Simulation summary

amorphous InGaO_x (In/Ga = 1/5), O atom (bonded to 2 In and 1 Ga; 2.74 Å from the defect) at an O vacancy holding two H (charge 0; as two H on metals; the missing O was bonded to 1 In and 2 Ga; nearest metals Ga at 1.6 Å, Ga at 2.1 Å, In at 2.4 Å, Ga at 3.2 Å and Ga at 3.6 Å) by r2SCAN meta-GGA (remark: such values missed their lab check; a learned potential made the glass) -> ¹⁷O quadrupole coupling constant (C_Q) 4.42 MHz, EFG asymmetry parameter η 0.36
amorphous InZnO_x (In/Zn = 1/3), Zn atom (bonded to 4 O at 1.95 to 2.07 Å), sample 7, generated by quenching, no defect introduced by HSE06 on r2SCAN geometries (remark: such values missed their lab check; a learned potential made the glass) -> ⁶⁷Zn quadrupole coupling constant (C_Q) -21.1 MHz
Mg-on-Al substitutional defect near the amorphous Al2O3/amorphous InGaZnO4 heterointerface, a-Al2O3 side, 0.5 Å from interface 2, site with 4 O nearest neighbors by HSE06 hybrid DFT (remark: one site in one model) -> net spin polarization N↑ − N↓ in charge state 0 1 Bohr magnetons, shortest bond distance from the Mg atom, to a neighbouring O, charge state 0 1.865 angstrom, IAO charge on the magnesium atom (q = 0) 1.69 e, Hirshfeld spin moment of the O atom carrying the most spin, charge state 0 0.50 Bohr magnetons
cation–anion codoped Pca2₁ Hf0.5Zr0.5O2 (Sc on 6.25% of cation sites, Cl on 3.12% of anion sites), fully relaxed (zero stress), one Hf15Zr15Sc2O62Cl2 SQS realization, single ferroelectric domain, Voigt axes 1 ∥ long lattice vector and 3 ∥ P counted from fluorite by r2SCAN meta-GGA (remark: not checked against measurements) -> piezoelectric tensor component d33 -2.7 pm/V, piezoelectric tensor component d31 -4.5 pm/V, piezoelectric tensor component d32 -2.4 pm/V, piezoelectric tensor component d15 -4.6 pm/V, piezoelectric tensor component d24 7.1 pm/V, effective piezoelectric coefficient d33,f of a clamped film along c -4.57 pm/V
wurtzite GaN [P63mc], Mn on Ga's site next to a vacancy of Ga, charge +2, spin 5/2, about Cs symmetry, nucleus: Ga with 4 N at 1.92 to 2.00 Å, 3.17 Å from the atom with the most spin, mean of 2 alike by PBEsol on HSE06 geometries (remark: a state with opposed spins is lower; the ground state is unsure; not a gapped ground state in this method; the isotropic part lacks core polarization) -> ⁶⁹Ga isotropic hyperfine coupling 12.0 MHz, axial hyperfine coupling constant b of ⁶⁹Ga (with A∥ = a + 2b) 1.09 MHz
SiH2(CH3)2* dissociation into SiH2CH3* and CH3* on W(110) by RPBE//rev-vdW-DF2 (remark: it probably has a faster way to split) -> reaction barrier measured from the adsorbed reactant 0.46 eV, energy of the activated complex relative to the reactant in the gas phase -0.93 eV
(30-34) TB in TaN (WC structure) by PBEsol + Landauer transport (remark: the same calculation in r2SCAN missed its lab check on pure metals' clean boundaries; a lower structure may exist; sensitive to the cell, as the crystal has few channels) -> resistance-area product 106 fΩ m², R̄ 80.3 %, area-normalized Landauer conductance 0.007593 ×10¹⁵ S/m²
short-circuited MoSi2(110)/wurtzite ZnO(0001)/MoSi2(110) capacitor, 8 cation planes thick, tetragonal MoSi2 strained to fit the film, abrupt single-domain model, at the interface that the polarization points toward by r2SCAN+rVV10 (remark: not checked against measurements; the electrode is strained by up to 5.6%) -> area-normalised count of contacts from film zinc to electrode silicon 9.5 per nm², minimum Zn(film)–Si(electrode) interatomic distance d_min 2.60 angstrom, mean contact distance d(Zn_film–Si_electrode) 2.70 angstrom, area-normalised count of contacts from film zinc to electrode molybdenum 11.1 per nm², minimum Zn(film)–Mo(electrode) interatomic distance d_min 2.69 angstrom, mean contact distance d(Zn_film–Mo_electrode) 2.96 angstrom
amorphous 5:1:6 indium-gallium-zinc oxide, Zn atom (bonded to 3 O; to 4 O without the defect; 2.00 Å from the defect) at an O vacancy holding one H (charge -1; as H on metal; the missing O was bonded to 2 In and 2 Zn; nearest metals Zn at 2.0 Å, In at 2.0 Å, Zn at 2.2 Å, In at 2.4 Å and Zn at 3.1 Å) by LAK on r2SCAN geometries (remark: such values missed their lab check; a learned potential made the glass; it may ionize in a larger cell; metals trap two of the electrons, and in HSE06 such forms are almost never as stable as charge +1) -> ⁶⁷Zn quadrupole coupling constant (C_Q) -15.0 MHz
GaAl7N8 [Cm], Au on Al's site, an ordered alloy, on the 2a site with 4 N neighbours at a mean 1.90 Å by r2SCAN meta-GGA -> nearest-neighbour Au–N distance, charge state +2 2.06 angstrom, Au displacement from the ideal lattice site, charge state +2 0.02 angstrom, nearest-neighbour Au–N distance, charge state +1 2.13 angstrom, Au displacement from the ideal lattice site, charge state +1 0.03 angstrom, nearest-neighbour Au–N distance, charge state 0 2.14 angstrom, Au displacement from the ideal lattice site, charge state 0 0.04 angstrom
β-Si3N4 (0001) facet functionalized with NH2 at 6.0/nm² and NH at 6.0/nm², N atom (in C8H21N3Ta; bonded to C and Ta) of the adsorbed product of the step N-Ta(NtBu)(NEt2)2* + NH3 → N-Ta(NtBu)(NH2)(NEt2)* + HNEt2 (earlier: Ta(NtBu)(NEt2)3 binds at N-H and loses NEt2 as HNEt2), areal coverage of 0.67 per square nanometer by HSE06 ΔSCF on r2SCAN+rVV10 geometries (remark: its lab check passed, but had no case like this; the product may have lower forms) -> BE(N 1s) relative to E_vac of the surface prior to adsorption (single-line experimental calibration) 400.92 eV, N 1s binding energy shift relative to the substrate peak 0.49 eV
hydroxylated α-Al2O3(0001) slab carrying 15.3 bridging OH groups per square nanometer of surface, surface O atom (bonded to 2 Al, and to Al of the adsorbate; accepting an H bond from O; level with the adsorbate-free surface's top heavy atom) beside the adsorbed product of the step O-AlH2(NEtMe2)* + H2O → O-AlH(OH)(NEtMe2)* + H2 (earlier: AlH3(NEtMe2) binds at O-H and loses H as H2), areal coverage of 0.73 per square nanometer by r2SCAN on r2SCAN+rVV10 geometries (remark: the product may have lower forms) -> ground-state QTAIM charge of O -1.64 e, final-state Bader charge of O, including the core-hole charge -0.93 e
H2O2* → OOH* + H* on Mo(110) precovered with 1.8 CH2CHCHCH2/nm², A = 1.12 nm² by rev-vdW-DF2 (remark: this method missed its lab check on clean surfaces' barriers; the layer has a lower arrangement that the search missed; only an estimate, as no saddle converged; a reactant or product has no intact minimum) -> energy of the activated complex relative to the reactant in the gas phase -0.52 eV
elementary step Pt(CH3)2(cod)(ads) → Pt(CH3)2(ads) + cod(ads) on Pt(111), cod: 1,5-cyclooctadiene by harmonic transition-state theory on RPBE//rev-vdW-DF2 (remark: it probably has a faster way to split; no saddle, and the path may rise further) -> base-10 logarithm of the per-site reverse rate constant in s⁻¹ at 300 °C and unit coverages 5.2, common logarithm of the reaction probability per molecule striking the surface from the gas at 300 °C -9.2
gaseous V(NtBu)Br3⁻, doublet, anion of: tribromo(tert-butylimido)vanadium by ωB97X-D3(BJ) -> internuclear separation R(V–N) 1.607 angstrom, vanadium–bromine distance (centre to ligand) 2.425 angstrom, θ_min(Br–V–Br) 102 deg, largest Br–V–Br bond angle 117 deg, smallest Br–V–N bond angle 102 deg, largest Br–V–N bond angle 115 deg
silicon (100) surface in the 2×1 reconstruction with one hydrogen atom bonded to each dimer atom, C atom (in C7H9Mn; bonded to 2 H and 2 C) of the adsorbed product of the step Si-H* + Mn(EtCp)2 → Si-Mn(EtCp)* + EtCpH, areal coverage of 0.85 per square nanometer by r2SCAN ΔSCF on r2SCAN+rVV10 geometries (remark: its lab check passed, but had no case like this; the product may have lower forms) -> BE(C 1s) relative to E_vac of the surface prior to adsorption (single-line experimental calibration) 290.03 eV